At the DFT (r2SCAN) level, trigonal LuCoTeSe (space group P3m1, No. 156) (remark: doubtful: it includes the strain energy of another functional's geometry) shows an E_f of -0.7 eV per atom.